| compound | symmetry | case | functional | remark | result |
|---|---|---|---|---|---|
| Ir$_2$PtNiSi$_4$ | Pm | Al dopant on a Si site (site 2 of 4), 1/16 substitution | PBE+rVV10L | - | density of states within about 0.4 eV of the Fermi energy 0.260 states/eV per atom |
| AuTl$_2$ | I4/mcm | Pb dopant on a Tl site, 6.25% Pb doping | PBEsol | - | density of states within about 0.4 eV of the Fermi energy 0.447 states/eV per atom |
| Fe$_2$CoNi$_2$ | I4mm | - | PBE | - | density of states within about 0.4 eV of the Fermi energy 1.027 states/eV per atom; spin polarization P close to the Fermi level -46.23 %; largest atomic spin magnetic moment 2.483 μB |
| B$_2$NAs | Pm | neutral vacancy on the As sublattice (site 1 of 3), 24-site supercell | PBEsol | - | density of states within about 0.4 eV of the Fermi energy 0.209 states/eV per atom |
| Cr$_3$Mo$_3$Si$_2$ | R32 | - | PBEsol | - | density of states within about 0.4 eV of the Fermi energy 0.659 states/eV per atom |
| Co$_3$Pd | Pmm2 | In dopant on a Pd site, 1/8 substitution | r2SCAN | - | density of states within about 0.4 eV of the Fermi energy 0.742 states/eV per atom; spin polarization P close to the Fermi level -65.07 %; total spin moment per cell 45.49 μB; largest atomic spin magnetic moment 2.006 μB |
| Ti$_3$Co$_3$Si$_2$Ge | P$\bar{6}$ | - | AM05 | - | density of states within about 0.4 eV of the Fermi energy 0.749 states/eV per atom |
| CaPt5 | P6/mmm | - | PBEsol | - | density of states within about 0.4 eV of the Fermi energy 0.659 states/eV per atom |
| NbSeTe | Cm | neutral Se antisite on the Te site (site 1 of 3), 27-site supercell | PBE | - | density of states within about 0.4 eV of the Fermi energy 0.426 states/eV per atom |
| antiperovskite Mn$_3$GaC | Pm$\bar{3}$m | - | PBE | doubtful: the k-mesh, or the interpolation on it, may be too coarse | density of states within about 0.4 eV of the Fermi energy 0.865 states/eV per atom; spin polarization P close to the Fermi level -31.48 % |
| InGa$_2$Bi$_3$ | P3m1 | - | PBE+D3(BJ) | doubtful | density of states within about 0.4 eV of the Fermi energy 0.157 states/eV per atom |
| Ga$_2$GeSe | R3m | Sn dopant on a Ga site (next to 3 Ge and 1 Se), 1/32 substitution | PBEsol+D3(BJ) | - | density of states within about 0.4 eV of the Fermi energy 0.165 states/eV per atom |